Simulation summary

Formula  Case  Theory  Remark  Mixing enthalpy ΔH_mix with respect to Sb2S3 and Sb2Se3 in the same 2D structure [meV per atom]
Sb4SeS5  atomically thin sheet  HSEsol  doubtful: it includes the strain energy of another functional's geometry  1.999